Ge2Si (P42/ncm)
functional: the study of doping limits (r2SCAN, against HSE06's band edges)
VBM-referenced Fermi energy at the hole-doping limit: -0.76 eV
n-type doping limit below the conduction band minimum: -0.88 eV

IrInS3 (R3m)
functional: the study of doping limits (r2SCAN+rVV10, against HSE06's band edges)
VBM-referenced Fermi energy at the hole-doping limit: -0.57 eV
n-type doping limit below the conduction band minimum: 0.52 eV

Na4In3GaGe4Se16 (P-4)
functional: the study of doping limits (r2SCAN+rVV10, against HSE06's band edges)
VBM-referenced Fermi energy at the hole-doping limit: 1.04 eV

Hg4SnSe6 (C222)
functional: the study of doping limits (r2SCAN+rVV10, against HSE06's band edges)
VBM-referenced Fermi energy at the hole-doping limit: 0.45 eV
n-type doping limit below the conduction band minimum: -0.52 eV

NbLi3S4 (I-43m)
functional: the study of doping limits (r2SCAN+rVV10, against HSE06's band edges)
VBM-referenced Fermi energy at the hole-doping limit: 0.61 eV
n-type doping limit below the conduction band minimum: 0.29 eV
min(n-type doping limit below CBM, p-type doping limit above VBM): 0.29 eV

kesterite ZnAg2SiS4
functional: the study of doping limits (r2SCAN, against HSE06's band edges)
VBM-referenced Fermi energy at the hole-doping limit: 0.24 eV
n-type doping limit below the conduction band minimum: 1.19 eV
min(n-type doping limit below CBM, p-type doping limit above VBM): 0.24 eV

Sb3O4F7 (P21/m)
functional: the study of doping limits (r2SCAN+rVV10, against HSE06's band edges)
VBM-referenced Fermi energy at the hole-doping limit: 2.01 eV

CuK2As (Cmcm)
functional: the study of doping limits (r2SCAN+rVV10, against HSE06's band edges)
VBM-referenced Fermi energy at the hole-doping limit: -0.88 eV
n-type doping limit below the conduction band minimum: 0.15 eV

BaIn2Te4 (Cccm)
functional: the study of doping limits (r2SCAN+rVV10, against HSE06's band edges)
VBM-referenced Fermi energy at the hole-doping limit: 0.32 eV
n-type doping limit below the conduction band minimum: -0.40 eV

MgLi2SiTe4 (Pmn21)
functional: the study of doping limits (r2SCAN, against HSE06's band edges)
VBM-referenced Fermi energy at the hole-doping limit: 0.59 eV
n-type doping limit below the conduction band minimum: 1.00 eV
min(n-type doping limit below CBM, p-type doping limit above VBM): 0.59 eV

SnNa2S3 (C2/m)
functional: the study of doping limits (r2SCAN+rVV10, against HSE06's band edges)
VBM-referenced Fermi energy at the hole-doping limit: 0.55 eV
n-type doping limit below the conduction band minimum: -0.24 eV
max(n-type doping limit below CBM, p-type doping limit above VBM): 0.55 eV

rock-salt calcium sulphide
functional: the study of doping limits (r2SCAN, against HSE06's band edges)
VBM-referenced Fermi energy at the hole-doping limit: -0.51 eV
n-type doping limit below the conduction band minimum: -1.36 eV

ZnHg3Se4 (I-42m)
functional: the study of doping limits (r2SCAN, against HSE06's band edges)
VBM-referenced Fermi energy at the hole-doping limit: -0.05 eV
n-type doping limit below the conduction band minimum: -0.85 eV

Al20Cu4TeS31 (P1)
functional: the study of doping limits (r2SCAN+rVV10, against HSE06's band edges)
VBM-referenced Fermi energy at the hole-doping limit: 1.04 eV
n-type doping limit below the conduction band minimum: 0.74 eV
min(n-type doping limit below CBM, p-type doping limit above VBM): 0.74 eV

dodecacalcium hepta-aluminate (Ca12Al14O33) (P1)
functional: the study of doping limits (r2SCAN, against HSE06's band edges)
VBM-referenced Fermi energy at the hole-doping limit: 2.12 eV
n-type doping limit below the conduction band minimum: -0.75 eV

6H-aluminium nitride
functional: the study of doping limits (r2SCAN, against HSE06's band edges)
VBM-referenced Fermi energy at the hole-doping limit: 0.44 eV
n-type doping limit below the conduction band minimum: -0.94 eV

Sn2Ca3Se2S3 (I4/mmm)
functional: the study of doping limits (r2SCAN+rVV10, against HSE06's band edges)
VBM-referenced Fermi energy at the hole-doping limit: -1.43 eV
n-type doping limit below the conduction band minimum: 0.50 eV

CuPS (Pbcn)
functional: the study of doping limits (r2SCAN, against HSE06's band edges)
VBM-referenced Fermi energy at the hole-doping limit: -1.10 eV
n-type doping limit below the conduction band minimum: 0.73 eV

DyRbTe2 (R-3m)
functional: the study of doping limits (r2SCAN, against HSE06's band edges)
VBM-referenced Fermi energy at the hole-doping limit: -0.55 eV
n-type doping limit below the conduction band minimum: -0.80 eV

sphalerite-type cadmium(II) selenide
functional: the study of doping limits (r2SCAN+rVV10, against HSE06's band edges)
VBM-referenced Fermi energy at the hole-doping limit: -0.19 eV
n-type doping limit below the conduction band minimum: -0.88 eV

tellurium(VI) oxide (TeO3) (Fd-3m)
functional: the study of doping limits (r2SCAN, against HSE06's band edges)
VBM-referenced Fermi energy at the hole-doping limit: 0.82 eV
n-type doping limit below the conduction band minimum: -2.99 eV

Bi2YO4Cl (P4/mmm)
functional: the study of doping limits (r2SCAN, against HSE06's band edges)
VBM-referenced Fermi energy at the hole-doping limit: 0.95 eV
n-type doping limit below the conduction band minimum: -0.77 eV

CdGe2O5 (P-1)
functional: the study of doping limits (r2SCAN, against HSE06's band edges)
VBM-referenced Fermi energy at the hole-doping limit: 1.32 eV
n-type doping limit below the conduction band minimum: -0.62 eV

SnZnRb2O4 (Pca21)
functional: the study of doping limits (r2SCAN, against HSE06's band edges)
VBM-referenced Fermi energy at the hole-doping limit: 1.13 eV
n-type doping limit below the conduction band minimum: -0.36 eV

Mg39PbO40 (P-1)
functional: the study of doping limits (r2SCAN, against HSE06's band edges)
VBM-referenced Fermi energy at the hole-doping limit: -0.82 eV
n-type doping limit below the conduction band minimum: 4.27 eV

RuTe2 (Pa-3)
functional: the study of doping limits (r2SCAN+rVV10, against HSE06's band edges)
VBM-referenced Fermi energy at the hole-doping limit: -0.22 eV
n-type doping limit below the conduction band minimum: -1.56 eV

Zn3CdS4 (I-42m)
functional: the study of doping limits (r2SCAN, against HSE06's band edges)
VBM-referenced Fermi energy at the hole-doping limit: -0.21 eV
n-type doping limit below the conduction band minimum: -0.09 eV

InKO2 (Pna21)
functional: the study of doping limits (r2SCAN, against HSE06's band edges)
VBM-referenced Fermi energy at the hole-doping limit: 0.78 eV
n-type doping limit below the conduction band minimum: -1.11 eV

Pr2TcO5 (I4/m)
functional: the study of doping limits (r2SCAN, against HSE06's band edges)
VBM-referenced Fermi energy at the hole-doping limit: 1.27 eV
n-type doping limit below the conduction band minimum: -1.19 eV

AlSi4C4N (R3m)
functional: the study of doping limits (r2SCAN+rVV10, against HSE06's band edges)
VBM-referenced Fermi energy at the hole-doping limit: 0.63 eV
n-type doping limit below the conduction band minimum: -0.03 eV
max(n-type doping limit below CBM, p-type doping limit above VBM): 0.63 eV

Be2SiC2 (P42/nmc)
functional: the study of doping limits (r2SCAN, against HSE06's band edges)
VBM-referenced Fermi energy at the hole-doping limit: 0.60 eV
n-type doping limit below the conduction band minimum: 0.02 eV

Mo2SeS3 (P63/mmc)
functional: the study of doping limits (r2SCAN+rVV10, against HSE06's band edges)
VBM-referenced Fermi energy at the hole-doping limit: -1.24 eV
n-type doping limit below the conduction band minimum: -1.08 eV